{"compound": "near-interface H_i at the Al0.25Ga0.75N(0001)/Al2O3 interface", "system": "interface 2: amorphous Al2O3 on the (000-1) N-terminated face of Al0.25Ga0.75N, site 2.1 Å into the Al2O3, bonded to 1 O at q = +1, to 2 Al at q = -1", "method": "HSE06", "remark": "one site in one model; this method missed its lab check", "Fermi contact coupling of 1H at the atom carrying the most spin, charge state 0 [MHz]": 1266.9}